{"compound": "V3CrGa2N2", "space_group": "P3m1", "method": "DFT (r2SCAN)", "worst-axis resistivity scaling figure of merit ρ0 × λ [×10⁻¹⁶ Ω m²]": 106}